First-principles data

The etch step CH3F(g) → CH3 (on 3 Ni) + F (on 3 Ni) (CH3F breaking its C-F bond) on (111)-oriented nickel with a clean surface (in-plane supercell area: 0.83 nm2) was studied in transition-state theory on RPBE//r2SCAN+rVV10 (remark: not checked against measurements), where its log10 of the reaction rate per free site (s⁻¹) from the gas at 1 Torr and 25 °C equals -21.3, its log10 of the reaction rate per free site (s⁻¹) from the gas at 1 Torr and 250 °C equals -10.5 and its log10 of the reaction rate per free site (s⁻¹) from the gas at 1 Torr and 600 °C equals -4.4.
Within LAK ΔSCF on r2SCAN geometries, a Zn atom (neighbours O at 1.97, 2.02 and 2.10 Å; H at 1.68 Å; nearest metal Ga at 3.01 Å; 1.68 Å from the defect) at interstitial H (charge -1; as H on metal; nearest metals Zn at 1.7 Å, Ga at 1.9 Å, Ga at 2.8 Å, In at 2.8 Å and Zn at 2.9 Å) in amorphous oxide with a metal composition of In:Ga:Zn = 1:3:6 (remark: not checked against measurements; a learned potential made the glass; usually not the lowest form at this charge; without the cell's charged background, about 0.2 eV higher per unit of positive charge) is found to have a Zn 2p XPS binding energy shift vs. the mean over Zn atoms in the defect-free film of 0.13 eV.
Si–Si bond scission in Si(SiH3)2F-SiH3 (Si cluster model) by aqueous F⁻ in the presence of NH4⁺ (1 M pre-complexed etchant, +3 explicit H2O, associative route) was studied in r2SCAN-D4/SMD//B3LYP-D4 (remark: this method missed its lab check), where its Gibbs free energy of the reactant complex relative to the separated reactants at 25 °C equals 8.5 kJ mol⁻¹, its ΔG‡(TS1) vs. separated reactants (Si–F formation, 25 °C) equals 53.0 kJ mol⁻¹, its free-energy difference at 25 °C (first intermediate, an adduct, minus separated reactants) equals 9.1 kJ mol⁻¹, its relative Gibbs energy ΔG of INT2 (bond cleaved, incoming group bound to the central atom, 25 °C, separated reactants as zero) equals 80.3 kJ mol⁻¹, its G_rel of TS3 (Si–O formation + H transfer, 25 °C, zero at isolated reactants) equals 81.2 kJ mol⁻¹ and its product-complex free energy at 25 °C, referenced to the free reactants equals -73.1 kJ mol⁻¹.
Within r2SCAN-D4//ωB97X-D3(BJ), the entrance-channel complex of the gas-phase Ti(NH2)F3 + NH3 → Ti(NH2)2F2 + HF protolysis (singlet spin state) (remark: not checked against measurements) is found to have an enthalpy minus the summed enthalpies of the isolated reactants, all at 298 K of -63.8 kJ mol⁻¹.
Within HSE06-D3(BJ), the band of the bend of OH bonded to Si (mixed with the Si-O stretch of OH bonded to Si; motion of the slab's own bonds; the higher in wavenumber of 2 such; one mode per cell) at the reacting site after the step O-HfCl3* + H2O2 → O-HfCl2(OOH)* + HCl (earlier: HfCl4 binds at O-H and loses Cl as HCl) on OH-terminated α-cristobalite SiO2(101) with 4.9 single Si-OH groups per nm² (slab model with a cell area of 1.6 nm²) (remark: not checked against measurements; the product may have lower forms) is found to have an out-of-plane IR intensity per cell of 3.7 km/mol.
The recoil ejection of SiO2 from the surface of Si0.5Ge0.5(100)-2×1:H (one per dimer atom) + O (1.6 per nm²) (kick along the outward normal to the group SiO2 as a whole with ligands that it shared with its neighbours, which has 1 Si-Si, 1 Si-Ge and 2 O-Si bonds to the surface and whose Si lies 2.70 Å below the highest atom, 1.22 nm² cell at 0 K) was studied in HSE06 on r2SCAN geometries (remark: not checked against measurements), where its neutral SiO2 removal energy at frozen geometry equals 11.89 eV.
Within optB86b-vdW on r2SCAN geometries, vacancy-mediated antimony diffusion in hafnium metal (P63/mmc) (replacing hafnium, with a hafnium-site vacancy as its partner) (remark: the same calculation in r2SCAN missed its lab check on differences between solutes) is found to have an activation energy of diffusion with equilibrium vacancies of 3.00 eV and an extrinsic diffusion activation energy (fixed vacancy concentration) of 0.68 eV.
Within HSE06 (partly with r2SCAN force constants) + T-matrix and Boltzmann transport, interstitial Ru in wurtzite AlN (P63mc) (charge +2, no free-carrier scattering, 1e20 defects/cm³) (remark: the same calculation in r2SCAN missed its lab check on dopants that give free carriers; the defect's scattering is probably a little low) is found to have a phonon thermal conductivity normal to the c-axis at 300 K of 119 W/(m·K) and a phonon thermal conductivity parallel to the c-axis at T = 300 K of 114 W/(m·K).
The ligand transfer F* + Ga(CH3)3 → CH3* + GaF(CH3)2, which hands CH3 to a top Al atom (originally bonded to 4 F and 2 O) on amorphous AlOF (in-plane supercell area: 1.39 nm2) was studied in transition-state theory on HSE06-D3(BJ)//r2SCAN+rVV10 (remark: r2SCAN+rVV10 missed its lab check on barriers; a higher saddle may lie on the way; a lower path may exist; one site of one small amorphous model; the barrier may be largely the molecule's release from another site; the products lie above the transition state; the starting site has a lower form), where its log10(k/s⁻¹) from the adsorbed state at 150 °C equals 1.6, its log10(k/s⁻¹) from the adsorbed state at 250 °C equals 3.6 and its log10(k/s⁻¹) from the adsorbed state at 350 °C equals 4.9.
The Cr_{i}-Au_{Si} associate in diamond cubic elemental silicon (Fd-3m) (charge 0, spin 3/2, about C3v symmetry, nucleus: Cr with 9 Si at 2.51 to 2.75 Å and 1 Au at 2.61 Å, part of the defect and with the most spin) was studied in DD-PBE0 on HSE06 geometries (remark: not checked against measurements; may be spin-contaminated; sensitive to the k-mesh), where its C_Q(⁵³Cr) equals 6.89 MHz.
Within r2SCAN on r2SCAN+rVV10 geometries, the reaction Ta-N + H2S → Ta-SH + H-N of one molecule with one Ta-N bond in a-Ta3N5 (one typical reaction site, bond length 2.09 Å, first shell of the attacked Ta: 5 N, of the leaving N: 4 Ta at 97°, 99° and 148° to the bond) (remark: the same calculation in r2SCAN+rVV10 missed its lab check on reaction energies; a learned potential made the glass; other bonds change too; the search is unsure in glasses with a metal; the attacked bond doesn't fully break) is found to have a reaction energy relative to the gas-phase molecule and the pristine glass (negative = exothermic) of 1.81 eV.
the reaction IrCl(CO)3* → IrCl(CO)2* + CO* on Si-terminated IrSi(011) (axes b < a < c) precovered with 10.2 H per nm² (periodic surface cell of 1.57 square nanometres) was studied in optB88-vdW//rev-vdW-DF2 (remark: the same calculation in rev-vdW-DF2 missed its lab check on clean surfaces' barriers; the layer rearranges into a higher form than its reference, and a lower one may exist), where its activation energy (E_a) relative to the adsorbed reactant state equals 0.02 eV, its transition-state energy relative to the gas-phase reactant equals -1.87 eV and its ΔE_TS relative to the clean surface (gas-phase reference for both) equals 0.95 eV.
Within HSE06, the N_{Ge}-In_{Ge} associate in diamond-cubic germanium (at the measured lattice, charge -1, spin 1/2, about C3v symmetry, nucleus: Ge with 4 Ge at 2.45 to 2.47 Å, 6.36 Å from the atom with the most spin, mean of 6 alike) (remark: the cell is far too small for this state; sensitive to the k-mesh) is found to have an integrated spin magnetization in the atom's Voronoi volume of 0.013 electrons, a s-projected spin magnetization within the atom's PAW sphere of 0.005 electrons and a local p-channel spin population (PAW-sphere projection) of 0.003 electrons.
Within RPBE on r2SCAN+rVV10 geometries, a shorted capacitor of polar (Pca21) Hf0.5Zr0.5O2 (001) between Ti-ended TiN(111) electrodes (8 cation planes thick, ordered alloy, rock-salt TiN strained to fit the film, abrupt single-domain model, polarization counted from cubic fluorite, polarized from bottom to top, with one O vacancy between cation planes 2 and 3 from the bottom, on a site that is fourfold in the bulk, one per 79 Å², neutral cell) (remark: not checked against measurements; the film became distorted at an interface) is found to have a vacancy creation energy referred to O2 at 0 K, with no correction of 5.51 eV.
Within r2SCAN ΔSCF on r2SCAN+rVV10 geometries, a C atom (in CH3; bonded to 3 H, and to C of the surface) of reacted SiMe3Cl (split into C2H6ClSi (on C) and CH3 (on C)) on (2×1)-reconstructed bare diamond(100) surface with unbuckled dimers (θ = 0.99 nm⁻²) (remark: not checked against measurements; other products may be lower) is found to have a C 1s core-level shift with respect to C bound to 3 H and Si in gaseous trimethylchlorosilane of -0.32 eV, a ΔBE_initial(C 1s) vs. C bonded to 3 H and Si in gas-phase SiMe3Cl of 1.25 eV and a relaxation contribution to the C 1s BE shift relative to C bonded to 3 H and Si in the free SiMe3Cl molecule of -1.57 eV.
Within r2SCAN, H_i defect in amorphous In-Ga oxide, cation ratio In:Ga = 1:2 (charge state +1, OH group bound to Ga (1.91 Å) and In (2.09 Å) through O, H···O distance to the next O 1.71 Å) (remark: a learned potential made the glass; this method's wavenumbers just missed their lab check) is found to have an O-H stretching mode frequency (harmonic) of 3305 cm⁻¹, an O–H bond length of 0.985 Å and a Bader charge of H of 0.62 e.
scission of surface-bound Mo(PF3)6 into surface-bound Mo(PF3)5 and PF3 on Mo(110) predosed with H to 4.6 atoms/nm² (periodic surface cell of 1.75 square nanometres) was studied in optB88-vdW//rev-vdW-DF2 (remark: the same calculation in rev-vdW-DF2 missed its lab check on clean surfaces' barriers; only an estimate, as no saddle converged; it binds differently on the clean surface; the clean surface's value is doubtful), where its ΔE_TS relative to the clean surface (gas-phase reference for both) equals -0.98 eV.
Within binary-encounter-Bethe (BEB) theory on Hartree-Fock orbitals with an ωB97M-V threshold, gaseous SnFBr3 (name: tribromofluorotin) (remark: this method missed its lab check) is found to have a peak electron-impact total ionization cross section (TICS) of 14.6 Å².
Within r2SCAN+rVV10//rev-vdW-DF2, the reaction CH3OH* → CH3* + OH* on Rh(211) precovered with 1.7 (MeCp) per nm² (periodic surface cell of 1.78 square nanometres) (remark: the same calculation in rev-vdW-DF2 missed its lab check on clean surfaces' barriers; the layer has a lower arrangement that the search missed; a lower path, on which other bonds change too, may exist; the slab's lower magnetic state isn't used) is found to have an activation energy (E_a) relative to the adsorbed reactant state of 1.64 eV, an E_a,rev (from separately adsorbed products) of 2.78 eV and a transition-state energy relative to the gas-phase reactant of 0.69 eV.
the gas-phase dissociative ionization e⁻ + SbMe2(NiPr2) → SbMe2⁺ + NiPr2 + 2 e⁻ was studied in r2SCAN-D4//ωB97X-D3(BJ) (remark: not checked against measurements), where its thermodynamic threshold energy at 0 K equals 9.52 eV.
Cl on O's site next to Cl on O's site in Cu2O (Pn-3m) (in its lowest form at each charge) was studied in r2SCAN (remark: the supercell may bias an open shell's anisotropy; not checked against measurements), where its lower bound over defect orientations of the formation energy change per unit tensile biaxial strain in the (001) plane, charge -1, Fermi level at VBM equals 6 meV/%, its upper bound over defect orientations of the formation energy change per unit tensile biaxial strain in the (001) plane, charge -1, Fermi level at VBM equals 39 meV/%, its strain derivative of the defect formation energy for uniaxial stress along [110] (tensile strain positive), charge state -1, E_F at the VBM, minimum over defect orientations equals -44 meV/% and its upper limit over orientations of the formation energy vs. tensile strain slope, uniaxial stress along [110], charge -1, Fermi energy at the valence band edge equals 60 meV/%.
The Va_{Ga}-Ca_{Ga} associate in wurtzite gallium mononitride (spin-polarized, total moment 0 μB at charge state 0 and 1 μB at charge state -1) was studied in HSE06 (remark: such energies were too low in their lab check), where its vertical emission energy for radiative electron capture at charge state 0 equals 0.49 eV, its optical ionization energy (vertical) for electron detrapping from charge -1 equals 2.46 eV, its E_em for hole capture at q = -1 (vertical, if radiative) equals 0.75 eV and its vertical optical transition energy for hole ionization at q = 0 equals 2.73 eV.
Within PBEsol ΔSCF on r2SCAN+rVV10 geometries, a C atom (bonded to 3 H and N; one of 8 alike) of intact adsorbed Hf(NMe2)4 on hydroxylated anatase TiO2(001) slab with 4.7 terminally bound OH per nm² of surface (θ = 0.78 nm⁻²) (remark: not checked against measurements; the real surface's full reconstruction is left out; at best metastable, as a reacted form is lower) is found to have a carbon 1s core-electron binding-energy shift relative to C bonded to 3 H and N in gaseous Hf(NMe2)4, averaged over 8 such atoms of -0.10 eV.
Within r2SCAN+rVV10, the removal of one surface atom as AgO(g) on O adsorbed on clean Ag(100), coverage 18.1 nm⁻² (in-plane supercell area: 1.33 nm2) (remark: not checked against measurements; a rebuilt layer, which a real surface needn't reach; an upper bound; the slab may be too thin) is found to have an energy of removal at the most favourable site found, using surface ligands where any are needed of 4.62 eV.
Within PBE0-D3(BJ)//ωB97X-D3(BJ), the gas-phase oxidative addition Pt(CH3)2(CO)2 + HBr → PtH(CH3)2Br(CO)2 (remark: the same calculation in ωB97M-V missed its lab check on activation energies) is found to have an enthalpy of activation at 298 K (singlet pathway, from separated reactants) of 97.5 kJ mol⁻¹.
Within LAK on r2SCAN geometries, an In atom (neighbours O at 2.09, 2.10, 2.11, 2.23 and 2.38 Å; nearest metal In at 3.33 Å; 7.32 Å from the defect) at an O vacancy holding one H (charge 0; as H on metal; the missing O was bonded to 3 In; nearest metals In at 2.1 Å, In at 2.2 Å, In at 2.3 Å, Ga at 3.0 Å and Zn at 3.4 Å) in amorphous oxide with a metal composition of In:Ga:Zn = 4:2:3 (remark: a learned potential made the glass; it may ionize in a larger cell; this form is never the stable one in HSE06) is found to have a s-projected atomic spin population (PAW sphere) of 0.003 electrons, a l = 1 projected spin population in the atom's PAW augmentation sphere of 0.000 electrons and a local d spin magnetization in the PAW sphere of 0.000 electrons.
O penetration into CoSi2(110) (Co/Si termination) (most weakly bound O adatom at a coverage of 9.9 atoms/nm² (8 per cell), the rest remaining adsorbed, from its most stable surface site to its most stable subsurface site within 2.15 Å of the surface) was studied in rev-vdW-DF2 (remark: not checked against measurements; the saddle leads to a state with a displaced host atom; not the effective barrier, as the route passes a lower minimum that would trap the atom), where its transition-state energy relative to the initial state, excluding zero-point energy equals 1.82 eV.
the reactant complex of the gas-phase reaction MoO2(acac)2 + SiH3NHSiH3 → MoO(N(SiH3)2)(acac)2(OH) (singlet; second reactant: a molecular model of an imide bridge; surface modeled: silicon nitride; acac: acetylacetonate) was studied in r2SCAN-D4//ωB97X-D3(BJ) (remark: not checked against measurements), where its enthalpy minus the summed enthalpies of the isolated reactants, all at 298 K equals -35.4 kJ mol⁻¹.
gaseous LaH(iPr)2⁺ (doublet, cation of: hydridodiisopropyllanthanum) was studied in ωB97X-D3(BJ), where its zero-point vibrational energy (ZPVE) equals 5.106 eV.
Within r2SCAN+rVV10, a surface Co atom (bonded to 9 Co, and to C of the adsorbate; 0.1 Å above the adsorbate-free surface's top heavy atom; one of 2 alike) beside the adsorbed product of the step Co(C5H5)(CO)* → Co(C5H5)* + CO* (earlier: CoCp(CO)2 dissociates at its bond to CO) on bare Co(0001) (coverage 1.19 per nm²) (remark: the product may have lower forms) is found to have a shortest Co–Co bond length of 2.47 Å, a max. Co-Co bond distance of 2.49 Å and a substrate–adsorbate bond distance d(Co–C) of 1.73 Å.
The metal with the most spin at an O vacancy holding one H (charge 0; with one electron trapped on metals) in amorphous InGaZnO4 of low density (5.24 g/cm³) was studied in HSE06 on r2SCAN geometries (remark: not checked against measurements; a learned potential made the glass; this method's Ga and In couplings were 30 to 70% too small in two measured radicals; the isotropic part lacks core polarization; such forms are almost never the stable ones; some sites may ionize in a larger cell; some sites have a separate and much higher structure than the next lower charge's), where its isotropic part of the ¹¹⁵In hyperfine tensor, mean over 16 sites where that is In equals 5527 MHz, its isotropic ¹¹⁵In HFCC (minimum over 16 sites with In as that atom) equals 2823 MHz, its maximum isotropic ¹¹⁵In hyperfine coupling constant among 16 sites where that atom is In equals 7353 MHz, its 1σ scatter of the ¹¹⁵In Fermi contact term A_iso across 16 sites where that is In equals 1502 MHz, its A_iso, ¹¹⁵In (mean, 7 sites bonded to 3 O) equals 6322 MHz and its A_iso, ¹¹⁵In (mean, 9 sites bonded to 4 O) equals 4910 MHz.
An O atom (bonded to 1 In and 2 Ga at 1.89 to 2.04 Å) in amorphous In-Ga-Zn oxide (In:Ga:Zn = 1:4:1) (defect-free, quenched sample 3) was studied in HSE06 on r2SCAN geometries (remark: such values missed their lab check; a learned potential made the glass), where its ¹⁷O NMR quadrupolar coupling parameter C_Q equals 6.40 MHz.